Simulation summary

Task: estimate the r2SCAN result for Ni5Sb (Cmmm).
Answer: formation energy per atom -0.02 eV atom⁻¹

Task: estimate the r2SCAN result for TiRuPdAl (P4mm).
Answer: formation energy per atom -0.81 eV atom⁻¹